anatase TiO<sub>2</sub> supercell of 16 formula units with 1 Mg and 1 W substituting for Ti, lowest-energy configuration found, zero stress, space group Pmm2, ideal anatase axes a ≤ b
functional: DFT (PBEsol)
remark: not checked against measurements; includes local shifts around the defects
site-averaged Ti polar displacement δ<sub>a</sub>: 0.000 angstrom
average polar displacement of Ti along b: 0.000 angstrom
average polar displacement of Ti along c: 0.008 angstrom
polarization P from ionic displacements and formal charges: 1.9 μC/cm2

amorphous InGaZnO<sub>4</sub> quenched at 270 K/ps, Zn atom (bonded to 4 O; 3.30 Å from the defect) at an O vacancy with one H 2.3 Å away (charge -1; as H on metal; the missing O was bonded to 2 In and 2 Zn; the metals nearest to the vacant site are Zn at 1.6 Å, In at 1.8 Å, Zn at 1.9 Å, In at 2.3 Å and Ga at 3.4 Å)
functional: DFT (r2SCAN)
remark: not checked against measurements; a learned potential made the glass; it may ionize in a larger cell; metals trap two of the electrons, and in HSE06 such forms are almost never as stable as charge +1; without the cell's charged background, about 0.2 eV higher per unit of positive charge; with the core hole its sign may differ
initial-state Zn 1s core-level binding energy shift relative to the Zn average in the defect-free film: 0.20 eV
initial-state chemical shift of the Zn 1s XPS binding energy from the same atom's defect-free value: -0.29 eV

carbon-doped oxide (SiCOH) with one CH3 per Si (amorphous Si<sub>22</sub>C<sub>22</sub>O<sub>33</sub>H<sub>66</sub> model), one Kr atom, one amorphous cell, at the diffusion path's bottleneck, nearest atom 1.75 Å from its center in the gas-free matrix, minimum penetrant–matrix distance Kr–H 2.79 Å
functional: PBE0-D3(BJ) on r2SCAN+rVV10 geometries
remark: not checked against measurements; the glass is a bond-switching model; the barrier is only a lower bound for its path; one of the path's saddles is unconfirmed, so the barrier may be too low
overall permeation barrier along the optimal minimum-energy path (MEP) through the glass, referenced to the isolated gas species: 0.29 eV
migration barrier from the lowest-energy site to the highest saddle point on the most favorable path through the glass: 0.44 eV

Al<sub>2</sub>O<sub>3</sub> film on the Ga-terminated GaAs(001) substrate, O atom (bonded to 2 Ga at 1.85 to 1.90 Å and 1 Al at 1.89 Å; 1.9 Å from the defect's centre; 0.1 Å into the amorphous Al2O3 from the interface) at a Ga dangling bond (backed by two As and one O) (charge +1; 1.1 Å into the GaAs from the interface) in a stack
functional: PBEsol ΔSCF on HSE06 geometries
remark: atoms' shifts narrowly missed their lab check; one small model of the interface
O 1s BE shift vs. the same atom without the defect: 0.48 eV
initial-state part of the defect-induced O 1s BE shift (same atom, with vs. without the defect): 0.61 eV
O 1s chemical shift due to final-state effects, relative to the same atom in the defect-free system: -0.13 eV

pristine (111) facet of Ir, ordered monolayer of the amine C18H39N (R-NH2 → RNH2*, R = octadecyl), 4.49 × 10¹⁴ molecules/cm², 2 per cell
functional: rev-vdW-DF2
remark: this kind of calculation missed its lab check; such changes were mostly too negative
change in work function after coating (Δφ): -3.45 eV

AlN in the NaCl (B1) structure containing 12.5% beryllium and 12.5% tin on the metal sites, 0 GPa, Al<sub>36</sub>Be<sub>6</sub>Sn<sub>6</sub>N<sub>48</sub> quasirandom supercell, single configuration
functional: r2SCAN+rVV10
remark: this method missed its lab check
total energy relative to the wurtzite structure: 384.2 meV per formula unit

surface reaction Mo(CH<sub>2</sub>CHCHCH<sub>2</sub>)<sub>3</sub>* + O* ⟶ Mo(CH<sub>2</sub>CHCHCH<sub>2</sub>)<sub>2</sub>(CH<sub>2</sub>CHCCH<sub>2</sub>)* + OH* on the Mo(110) slab
functional: RPBE//rev-vdW-DF2
remark: this method puts whole depositions too far uphill
reaction energy at infinite separation of the adsorbed species: 1.07 eV

F⁻-induced cleavage of the Si-C bond of Si(OH)<sub>3</sub>-C<sub>6</sub>H<sub>5</sub> in water (cluster model of an as-deposited or plasma-treated low-k film), plus 3 explicit H2O, etchant conc. 1 M, proceeding associatively
functional: PBE0-D3(BJ)/SMD//B3LYP-D4
remark: this method missed its lab check
Δ‡G at 25 °C (greatest increase from the reactants or any preceding local minimum): 133.4 kJ mol⁻¹
log10 k (Eyring, per bond, k in s⁻¹, 25 °C, 1 M etchant): -10.6

diamond-cubic Ge in Fd-3m, As on Ge's site next to interstitial O, at the measured lattice, charge +1, C1 symmetry, local vibrational mode: the 2nd highest of 2
functional: DFT (r2SCAN)
fraction of the mode's kinetic energy localized on the defect's O atom: 0.55
fraction of the mode's kinetic energy on a Ge atom 1.76 Å from the defect's O atom: 0.23
fraction of the mode's kinetic energy on a Ge atom 1.79 Å from the defect's O atom: 0.21
vibration angle of the defect's O atom from a ⟨110⟩ direction: 13 deg

GaN(10-10) with each uppermost Ga singly capped by F and each uppermost N by H, at 6.1 adsorbed HF per nm², reaction HF(g) → HF(surface, split or whole), 0.99 nm² supercell
functional: rev-vdW-DF2//r2SCAN+rVV10
remark: not checked against measurements; a rebuilt layer, which a real surface needn't reach
mean reaction energy between zero coverage and this coverage: -0.68 eV
avg. reaction energy, initial coverage 4.1 nm⁻², final coverage as stated: -0.88 eV

amorphous 4:1:1 indium-gallium-zinc oxide, O atom (bonded to 3 In and 1 Zn; 2.80 Å from the defect) at an O vacancy (charge +2; the missing O was bonded to 2 In and 1 Ga; nearest metals Ga at 2.2 Å, In at 2.3 Å, In at 2.4 Å, Zn at 3.0 Å and In at 3.0 Å)
functional: LAK on r2SCAN geometries
remark: such values missed their lab check; a learned potential made the glass; includes a lasting rearrangement of the glass
¹⁷O NMR quadrupolar coupling parameter C_Q: -2.71 MHz

amorphous GaZnO_x (Ga/Zn = 1/2), Zn atom (bonded to 2 O and 1 H; to 4 O without the defect; 1.32 Å from the defect) at an O vacancy holding one H (charge -1; as H on metal; the missing O was bonded to 1 Ga and 3 Zn; nearest metals Zn at 1.3 Å, Ga at 1.7 Å, Zn at 2.0 Å, Zn at 2.1 Å and Zn at 3.2 Å)
functional: DFT (r2SCAN)
remark: such values missed their lab check; a learned potential made the glass; it may ionize in a larger cell; metals trap two of the electrons, and in HSE06 such forms are almost never as stable as charge +1
zinc-67 quadrupolar coupling C_Q: 13.2 MHz
electric field gradient asymmetry parameter: 0.86

SiO<sub>2</sub> on polar 4H-SiC surfaces, O atom (bonded to 3 Si at 1.89 to 1.92 Å; 0.3 Å from the defect's centre; 0.9 Å into the 4H-SiC from the interface at the Si face (0001) of 4H-SiC) at a C vacancy (charge +2; 1.3 Å into the 4H-SiC from the interface at the Si face (0001) of 4H-SiC) in a stack
functional: r2SCAN ΔSCF on HSE06 geometries
remark: atoms' shifts narrowly missed their lab check; one small model of the interface; atoms move off their sites
O 1s BE shift vs. the same atom without the defect: 2.33 eV

Nb in Im-3m, Cr on Nb's site at the coherent twin boundary on (112), after sliding sideways from the ideal structure
functional: PBEsol on r2SCAN geometries
remark: not checked against measurements; the reference site may not be converged; this method finds another magnetic state
segregation energy at the site closest to the fault plane (negative = bound): 0.026 eV

amorphous GaZnO_x (Ga/Zn = 2/1), Zn atom (bonded to 4 O at 1.86 to 2.10 Å), undefected host, quenched structure no. 3
functional: LAK on r2SCAN geometries
remark: such values missed their lab check; a learned potential made the glass
zinc-67 quadrupolar coupling C_Q: -30.2 MHz

a regular Ge-Ge bond near the interface of nitrided GeO2 on Ge(001), 1.1 Å into the Ge from interface 2, total charge 0, reaction: among the atoms of Ge-Ge + NH3, a step that breaks Ge-N, Ge-Ge and N-H and forms Ge-H, Ge-H, Ge-O and Ge-N
functional: r2SCAN+rVV10
remark: one path at one site in one model; an end point may not be fully relaxed; the path dips below its start; not checked against measurements
energy change from the isolated neutral site and gaseous NH<sub>3</sub> to the initial state: 0.25 eV

amorphous InZnO_x (In/Zn = 1/5), Zn atom (bonded to 4 O at 1.93 to 2.14 Å), undefected host, quenched structure no. 5
functional: LAK on r2SCAN geometries
remark: such values missed their lab check; a learned potential made the glass
zinc-67 quadrupolar coupling C_Q: 31.6 MHz

molybdenum hemicarbide in Pbcn, orthorhombic, Cd interstitial defect
functional: DFT (r2SCAN)
QTAIM atomic charge q(Cd): -0.03 e
magnetic moment on the Cd atom: 0 μB
V<sub>rel</sub>: 20.5 Å^3
shortest Cd-C interatomic distance: 2.41 angstrom
shortest Cd-Mo interatomic distance: 2.47 angstrom

ZrSiO4 in I41/amd, Al on Si's site next to interstitial H, charge 0, C1 symmetry, local vibrational mode: the highest of 4, mainly a stretch of O-H
functional: DFT (r2SCAN)
remark: rough, as the stretch pulls hard on its neighbours
H→D isotope shift of the defect's harmonic vibrational frequency: -919.7 cm^-1
ratio of harmonic wavenumbers before and after replacing the H atom in the defect with deuterium: 1.374
harmonic isotopic shift on replacing ¹⁶O with ¹⁸O at a site 0.98 Å from the defect's H: -10.8 cm^-1

gallium monoarsenide, complex formed by an As antisite on the Ga site and a Te dopant on an As site, lowest formation energy configuration for each q
functional: DD-r2SCAN
minimum principal component of the elastic dipole tensor for q = 0 (positive = expansive): 8.7 eV
intermediate eigenvalue of the elastic dipole tensor in charge state 0 (positive for lattice expansion): 8.7 eV
maximum eigenvalue of the elastic dipole tensor P<sub>ij</sub> for q = 0 (positive = expansive): 9.3 eV

rutile tin(IV) oxide, Ga dopant on a Sn site, spin-polarized, total moment 1 μB at charge state 0 and 0 μB at charge state -1
functional: HISS
remark: such values missed their lab check
relaxation energy in charge state 0, from the equilibrium geometry of charge state -1: 1.39 eV
Huang-Rhys parameter for charge state 0, from the relaxed geometry of charge state -1: 43
1D effective phonon energy ħΩ, charge 0, 0/-1 CCD: 28 meV
relaxation energy in charge state -1, from the equilibrium geometry of charge state 0: 1.45 eV
Huang-Rhys parameter for charge state -1, from the relaxed geometry of charge state 0: 42
1D effective phonon energy ħΩ, charge -1, 0/-1 CCD: 31 meV

interstitial H near the interface of SiO2 on relaxed Si0.25Ge0.75(001), 8.6 Å into Si<sub>0.25</sub>Ge<sub>0.75</sub> from interface 1, bonded to 1 Ge + 1 Si at charge +1 and to 1 Si at charge -1
functional: TASK
remark: one site in one model; the same calculation in HSE06 missed its lab check
effective correlation energy U_eff at charge state 0: -0.40 eV

3R-MoS2 in R3m, Mn on Mo's site
functional: hybrid DFT (HSE06)
remark: less sure for a partly filled d or f shell; this method missed its lab check
transition level ε(0/−) measured from the VBM: 0.57 eV
transition level ε(0/−) measured down from the CBM: 0.73 eV

Al-terminated θ-CuAl<sub>2</sub>(001) precovered with 2.2 dmap per nm², with CH<sub>3</sub> adsorbed, 1.83 nm² cell, dmap: 1-dimethylamino-2-propoxide
functional: rev-vdW-DF2
remark: the surface itself rearranges
Bader charge on the adsorbate (net): -0.76 e
adsorbate-induced work function change: 0.10 eV
highest harmonic vibrational frequency of the adsorbate: 3017 cm^-1

bare diamond(100)(2×1) in the symmetric-dimer configuration, etch step CF4(g) → CF3 (on 1 C) + F (on 1 C) (CF4 breaking its C-F bond), cell area 1.01 nm²
functional: r2SCAN+rVV10
remark: r2SCAN+rVV10's magnetism here may be an artefact
out-of-plane dipole change per cell at the transition state (relative to the surface before reaction, positive outwards): 0.10 e Å
Hirshfeld atomic charge q(F) of the reacting atom at the TS: -0.16 e
change Δp in the outward component of the cell's electric dipole moment from the starting surface to the final state with products adsorbed: -0.20 e Å

tetragonal (P42/nmc) Hf0.5Zr0.5O2 with La on 3.12% of the cation sites and P on 3.12% of the cation sites, stress-free, one quasi-random Hf15Zr15LaPO64 cell
functional: HSE06 on r2SCAN+rVV10 geometries
remark: not checked against measurements
offset of the highest occupied level from that of the polar Pca2_1 phase, aligned at the anions: -0.27 eV
CBO with respect to the polar Pca21 phase, aligned at the anions: 0.17 eV

bare Co(0001), band of the skeletal bend at CH bonded to two C and Co (the higher in wavenumber of 2 such; 2 modes per cell) at the reacting site after the step aniline → NHPh* + H* (aniline dissociates at a bond to H), 0.8 nm² cell
functional: r2SCAN+rVV10
remark: such values missed their lab check in r2SCAN+rVV10; the product may have lower forms
minimum harmonic wavenumber among the band's modes: 568 cm^-1
highest harmonic frequency in the band: 582 cm^-1

a-La<sub>2</sub>Hf<sub>2</sub>O<sub>7</sub>, reaction La-O + H2O → La-OH + H-O of one molecule with one La-O bond, reacting bond 2.5 Å, picked for a low product, attacked La CN(O) = 7, leaving O CN = 2 Hf + 1 La, angles to the bond 105°/108°
functional: PBE0-D3(BJ) on r2SCAN+rVV10 geometries
remark: a learned potential made the glass
calculated gamma-point energy gap of the simulation cell before exposure to the molecule: 5.87 eV
calculated supercell band gap at Γ with the unreacted molecule nearby: 6.04 eV

interstitial H atom near the interface of Al<sub>0.25</sub>Ga<sub>0.75</sub>As strained in-plane to GaAs(001), 2.8 Å into the Al0.25Ga0.75As from interface 1, bonded to 1 As + 1 Ga at charge +1, bonded to 1 Al at charge -1, Fermi level at the VBM of GaAs, against H2 molecules
functional: hybrid DFT (HSE06)
remark: one site in one model; not checked against measurements
formation energy of the 0 charge state: 2.03 eV
formation energy of the -1 charge state: 2.14 eV

gas-phase protolytic release of EtCpH from (EtCp)Rh(CO)2 by PH<sub>3</sub>, leaving Rh(PH<sub>2</sub>)(CO)<sub>2</sub>, EtCpH: 1-ethylcyclopentadiene
functional: transition-state theory with Eckart tunneling on PW6B95-D3(BJ)//ωB97X-D3(BJ)
remark: the same calculation in ωB97M-V missed its lab check on rates
base-10 logarithm of the limiting high-pressure rate constant k<sub>∞</sub> in cm³ molecule⁻¹ s⁻¹ at 100 °C: -27.5
base-10 logarithm of the limiting high-pressure rate constant k<sub>∞</sub> in cm³ molecule⁻¹ s⁻¹ at 200 °C: -24.5
base-10 logarithm of the limiting high-pressure rate constant k<sub>∞</sub> in cm³ molecule⁻¹ s⁻¹ at 300 °C: -22.7
base-10 logarithm of the limiting high-pressure rate constant k<sub>∞</sub> in cm³ molecule⁻¹ s⁻¹ at 400 °C: -21.3

O vacancy plus 2 H close to the interface between Al<sub>2</sub>O<sub>3</sub> and 4H-polytype SiC(0001), in a-Al<sub>2</sub>O<sub>3</sub> 0.8 Å from interface 1, the Si-face 4H-SiC(0001)/a-Al<sub>2</sub>O<sub>3</sub> interface
functional: DFT (r2SCAN)
remark: one site in one model; shallow levels aren't counted
favoured charge state with the Fermi energy at the 4H-SiC VBM: 2 e
equilibrium defect charge with E<sub>F</sub> aligned to the bottom of the conduction band of 4H-SiC: 0.00 e

clean α-Al<sub>2</sub>O<sub>3</sub>(0001) surface, I atom (bonded to Ti, and to Al of the surface; I-Ti 2.88 Å, I-surface Al 2.61 Å) of intact adsorbed TiI4, adsorbate coverage of 0.73 per nm²
functional: HSE06 ΔSCF on r2SCAN+rVV10 geometries
remark: not checked against measurements; partly dissociated, with a bond stretched by over 18%; at best metastable, as a reacted form is lower
core-level I 3d5/2 binding-energy shift (relative to I bonded to Ti in gaseous titanium tetraiodide): -1.02 eV